Simulation summary

diamond (carbon), Sc at a substitutional site, charge 0, spin 1/2, about Cs symmetry, nucleus: C with 4 C at 1.46 to 1.56 Å, 1.46 Å from the atom with the most spin, mean of 2 alike by DD-PBE0 on HSE06 geometries -> ¹³C Fermi contact term a -6.30 MHz, ¹³C anisotropic hyperfine parameter b (A∥ = a + 2b) 0.98 MHz, Voronoi spin population of the atom -0.001 electrons
aqueous conversion of [Sr(C4H4O6)(OH)(H2O)5]⁻ (distorted pentagonal bipyramidal, singlet, ligand bound by 1 carboxyl O, protonated at alcohol O ×2) to [Sr(C4H4O6)(OH)(H2O)4]⁻ (capped octahedral, singlet, ligand bound by 2 carboxyl O, protonated at alcohol O ×2), balanced by liquid water; ligand, in any protonation state: L-tartrate by PBE0-D3(BJ)/SMD//B3LYP-D4 with no outer waters (remark: not checked against measurements) -> standard Gibbs energy change at 25 °C 7.9 kJ/mol